Computed values

When orthorhombic CrPO4 [Pnma] is calculated with r2SCAN+U, the formation energy per atom is -2.44 eV atom⁻¹.
When rhombohedral Ag2HfTeO6 [R3] is calculated with DFT-r2SCAN, the VB1–VB2 splitting is 0.00 eV.